DFT results

[AM05] Ca5Mg (11-20) (P-6m2), 7.6 Å thick film (remark: doubtful: it includes the strain energy of another functional's geometry): surface energy = 0.68 J/m2
[r²SCAN] MgZnGa (1 1 0) (C2/m), 11.1 Å thick film: work function Φ = 4.44 eV
[r²SCAN] kesterite-type CZGS, Zn-site Pd, 1-in-5 replacement: net μ_spin per cell = 1.999 Bohr magnetons, max. atomic spin moment m_s = 0.629 Bohr magnetons
[HSE06] TaAu5 (C2/m), (110) surface, 11.1 Å film: computed band-gap energy = 0.00 eV
[GGA-PBEsol] ordered Cs0.5Rb0.5BrF (1 0 0) (I4mm), 4.2 Å thick film: valence band maximum below the vacuum level = 4.95 eV
[r2SCAN+D3(BJ)] In3Al3P4Sb2 (P1), neutral P vacancy (site 3 of 4), 48-atom cell, from the pure elements (remark: doubtful): formation energy E_f = 3.24 eV
[MS2] ScPtSn (P-62m): ΔE_f = -1.09 eV atom⁻¹
[SG4] Pd4Sn (Fdd2), neutral Pd vacancy (13-fold site), 30-atom host supercell: electronic density of states near the Fermi level (within about 0.4 eV) = 0.671 states/eV per atom
[PET-MAD-S 1.6+D3(BJ) (machine-learned potential)] Bi2Sb4S4Te5 (Cm), nanosheet, number of layers: 1: cleavage energy = 0.32 J/m2
[rVV10] InSb5Se4Te5 (Cm): ΔE_f = -0.19 eV atom⁻¹
[HLE17] KTlS3 (Cc), S-site N (next to 2 S), 1-in-18 replacement: computed largest E_g near the Fermi energy = 1.486 eV, computed highest occupied to lowest unoccupied eigenvalue gap = 1.486 eV
[r²SCAN] TiBi2 (0 1 0) (Fddd), 7.6 Å thick film: work function Φ = 4.14 eV
[r²SCAN] AgAlS2 (P3m1), Ca substituting for Ag, 11.1% Ca: reflectance R at λ = 589 nm = 21.25 %, refractive index at a wavelength of 589 nm = 2.709, extinction coefficient at 589 nm = 0.061, refractive index at a wavelength of 193 nm = 2.527, extinction coefficient at 193 nm = 1.851
[BEEF-vdW] ordered In0.2Ga0.8Sb (1 0 0) (Imm2), 8.8 Å thick film: CBM depth below vacuum = 4.19 eV
[r²SCAN] La4PoTe3 (Pm-3m): unit-cell edge length a = 6.533 angstrom
[GGA-PBEsol] α″-Fe8N (1 0 1), 4.1 Å thick film: electronic density of states near the Fermi level (within about 0.2 eV) = 0.973 states/eV per atom, spin polarization ratio near the Fermi energy = -50.70 %, max. atomic spin moment m_s = 2.777 Bohr magnetons
[r2SCAN+SOC] NbPt2 (Immm), Nb-site Sb, 1-in-9 replacement: electronic density of states near the Fermi level (within about 0.4 eV) = 0.566 states/eV per atom
[r2SCAN+SOC] RhPt3Al4 (R3), neutral Rh vacancy, 32-atom host supercell: electronic density of states near the Fermi level (within about 0.4 eV) = 0.352 states/eV per atom
[r²SCAN] Cd4Zn2STe5 (Cm), Te-site Sb (site 1 of 5), 1-in-15 replacement: unit-cell edge length a = 19.61 angstrom, cell parameter along the b axis = 4.382 angstrom, c-axis length = 8.925 angstrom, doped-site bond distance d_avg, averaged over the 4 nearest neighbours = 2.713 angstrom, volumetric strain based on volume per atom = -0.182 %
[r²SCAN] Au5Cu4Al (P4/mmm), Au-site Cd (next to 2 Au and 8 Cu), 1-in-20 replacement: energy of substitution = 0.06 eV
[LDA] ordered Hf0.5Zr0.5VSe4 (C2/m), nanosheet, number of layers: 1: electronic density of states near the Fermi level (within about 0.2 eV) = 0.585 states/eV per atom, spin polarization ratio near the Fermi energy = 79.40 %, max. atomic spin moment m_s = 1.078 Bohr magnetons
[PBEsol+DMFT] LuCo2Ge2 (I4/mmm): largest long-lived d-shell local moment in the paramagnetic state = 0.178 Bohr magnetons, largest unscreened (instantaneous) d-shell local moment = 1.401 Bohr magnetons, mass enhancement factor = 1.325
[r²SCAN] Co3Ge2 (R-3m) (remark: doubtful): average volume per atom = 13.0 Å^3/atom
[HSE06] V4GeSe8 (F-43m), Ge-site Sb, 1-in-4 replacement: net μ_spin per cell = 29.01 Bohr magnetons, max. atomic spin moment m_s = 2.015 Bohr magnetons